Computed values

fluorinated m-HfO2(001) with 7.6 bridging F/nm², F atom (bonded to C, and to Hf of the surface) of intact adsorbed CF4, coverage 0.95 per nm² by r²SCAN+rVV10 (remark: one of several forms of this termination; the surface is metastable, as it has a lower form) → d(F–C) 1.36 Å, F(adsorbate)-Hf(surface) bond distance 2.55 Å, height above the topmost non-hydrogen atom of the adsorbate-free surface 1.2 Å
the reaction Rh(acac)(cod)* → Rh(acac)* + cod* on Rh(211) precovered with 5.6 Al per nm², 1.78 nm² cell, acac: acetylacetonate, cod: 1,5-cyclooctadiene by r²SCAN+rVV10//rev-vdW-DF2 (remark: the same calculation in rev-vdW-DF2 missed its lab check on clean surfaces' barriers; it may split as it lands; the slab's lower magnetic state isn't used) → activation energy from the adsorbed reactant 1.01 eV
a-In–Ga–Zn–O with cation ratio In:Ga:Zn = 3:1:1, O atom (bonded to 3 In and 1 Ga; 2.64 Å from the defect) at interstitial H (charge +1; as a hydroxyl; nearest metals In at 2.3 Å, In at 2.6 Å, In at 2.7 Å, In at 2.9 Å and In at 3.3 Å) by DFT-r2SCAN (remark: not checked against measurements; a learned potential made the glass; includes a lasting rearrangement of the glass; without the cell's charged background, about 0.2 eV higher per unit of positive charge; with the core hole its sign may differ) → initial-state O 1s core-level binding energy shift relative to the O average in the defect-free film -0.10 eV, initial-state O 1s core-level binding energy shift relative to the same atom in the defect-free structure 0.09 eV
O3(ads) on bare monoclinic-phase ZrO2(001), coverage 0.93 per nm², intact by r²SCAN+rVV10 (remark: the surface is metastable, as it has a lower form; at best metastable, as a reacted form is lower in r2SCAN+rVV10; a bond of the surface opens) → shortest bond length between an O atom of the adsorbate and an Zr atom of the surface 2.19 Å, min d(O–O) (adsorbate–substrate) 1.46 Å, largest-magnitude change in O-O bond length on adsorption (signed) 0.219 Å
cubic Cu (copper) (space group Fm-3m, cubic), cleavage through a sheet of Hf on Cu sites in the (100) plane, 3.92 Hf per nm² or 1 per 4 primitive cells of the plane, neutral cell, cut between atomic planes 1.79 Å apart by DFT-r2SCAN → cleavage stress σ at an opening of 2.2 Å (unrelaxed) 5.16 GPa
a-In–Ga–Zn–O with cation ratio In:Ga:Zn = 10:1:1, In atom (bonded to 6 O; 3.63 Å from the defect) at interstitial H (charge -1; as a hydroxyl; nearest metals Ga at 2.7 Å, Zn at 2.7 Å, In at 2.8 Å, In at 3.0 Å and In at 3.2 Å) by DFT-r2SCAN (remark: not checked against measurements; a learned potential made the glass; it may ionize in a larger cell; metals trap two of the electrons, and in HSE06 such forms are almost never as stable as charge +1; includes a lasting rearrangement of the glass; without the cell's charged background, about 0.2 eV higher per unit of positive charge; with the core hole its sign may differ) → initial-state In 1s core-level binding energy shift relative to the In average in the defect-free film -0.23 eV, initial-state In 1s core-level binding energy shift relative to the same atom in the defect-free structure -0.09 eV
a-In–Ga–Zn–O with cation ratio In:Ga:Zn = 3:2:1, O atom (bonded to 1 In and 2 Ga; 2.81 Å from the defect) at an O vacancy with one H 2.8 Å away (charge -1; as H on metal; the missing O was bonded to 4 In; the metals nearest to the vacant site are In at 1.7 Å, In at 2.0 Å, In at 2.2 Å, In at 2.4 Å and Ga at 3.4 Å) by DFT-r2SCAN (remark: not checked against measurements; a learned potential made the glass; it may ionize in a larger cell; metals trap two of the electrons, and in HSE06 such forms are almost never as stable as charge +1; without the cell's charged background, about 0.2 eV higher per unit of positive charge; with the core hole its sign may differ) → initial-state O 1s core-level binding energy shift relative to the O average in the defect-free film -0.24 eV, initial-state O 1s core-level binding energy shift relative to the same atom in the defect-free structure -0.06 eV
the third transition state in the aqueous cleavage of the Si-Ge bond of SiH(GeH3)2-GeH3 (a cluster model of SiGe) by OH⁻ with N(CH3)4⁺, 3 further explicit waters, etchant at 1 mol/L, its parts already together, associative path; at this point: H transfer by B3LYP-D4/C-PCM → r(Si–Ge_leaving) 4.150 Å, modulus of the imaginary frequency ω_i 1384 1/cm
tetragonal CuAl2 (copper dialuminide) (space group I4/mcm, tetragonal), randomly placed Ru atoms on Cu sites, 11.9 per 100 lattice sites, or 36% of the Cu sites by LDA on PBEsol geometries → density of states at the Fermi level 0.43 states/(eV atom)
Dy2O3 (space group Ia-3), Se on O's site by DFT-HSE06 (remark: the host's gap may be too narrow; 4f levels left out) → E(2+/4+) - E_VBM 1.25 eV, E_CBM - E(2+/4+) 4.21 eV, E(0/2+) - E_VBM 1.89 eV, E_CBM - E(0/2+) 3.57 eV, E(−/0) - E_VBM 5.14 eV, E_CBM - E(−/0) 0.32 eV
β-Ga2O3(100) slab in vacuum (6 cation layers, bulk space group C2/m), indexed on a 12.2 × 3.0 × 5.8 Å cell, 2×1 cell, bare, doped with 1 Sn for Ga and 1 N for O per 35 Å² cell, dopants in the second cation layer by LDA on r²SCAN+rVV10 geometries (remark: the same calculation in r2SCAN+rVV10 missed its lab check) → segregation energy from the film's middle (negative if favorable) -0.091 eV per Sn
beta-silicon nitride (space group P63/m, hexagonal), Hf_Si–C_Si center, charge -1, spin 1/2, about Cs symmetry, nucleus: Hf with 5 N at 2.01 to 2.30 Å, part of the defect, 2.97 Å from the atom with the most spin by DFT-HSE06 → net unpaired spin inside the atomic Voronoi polyhedron 0.032 electrons, spin-up minus spin-down s occupation in the atom's PAW sphere 0.002 electrons, local p-channel spin population (PAW-sphere projection) 0.001 electrons, integrated d spin density inside the atomic PAW sphere 0.034 electrons